Calculations on non-crystalline Ti-Nb-O (cation ratio Ti:Nb = 60:40) with r2SCAN+rVV10 (remark: a learned potential made the glass) yield a ρ of 4.216 g/cm^3, a Young's modulus of 106 GPa, a mean coordination of the cations of 5.67, a mean bond length of 1.950 Å and a formation energy per atom of -3.09 eV/atom.
Calculations on amorphous iron-cobalt-boron (83 at.% Fe, 5 at.% Co and 12 at.% B) with DFT-r2SCAN (remark: a learned potential made the glass) yield a ρ of 7.503 g/cm^3, an average coordination number of 12.3, a mean bond length of 2.516 Å and a formation energy per atom of 0.0727 eV/atom.
Calculations on amorphous cobalt-iron-zirconium-boron (50 at.% Co, 26 at.% Fe, 9 at.% Zr and 15 at.% B) with DFT-r2SCAN (remark: a learned potential made the glass) yield a ρ of 7.877 g/cm^3, an average coordination number of 12.2, a mean bond length of 2.527 Å and a formation energy per atom of -0.0348 eV/atom.
With r2SCAN with HSE06's shift, we obtain for non-crystalline Si-Al-B-O (cation ratio Si:Al:B = 70:15:15) (remark: a learned potential made the glass) a computed optical band gap Eg from the Tauc plot of 7.28 eV and an index of refraction at 633 nm of 1.476.